monoclinic Sc2Fe2CSn2 (space group C2/m) (spins ferromagnetic) was studied in LDA, where its net moment equals 0.5 μB/atom. rhombohedral CdZn6Te7 (space group R3m) was studied in Stillinger-Weber (force field), where its volume equals 29 Å³/atom. Within HSE06, Zr6AlGaP (space group P-6) is found to have a density of states within about 0.2 eV of the Fermi level of 0.607 states/eV per atom. Within r2SCAN, orthorhombic Ga4Al3P2As5 (space group Imm2) is found to have a hole mass (harmonic mean over directions) of 0.217 m_e.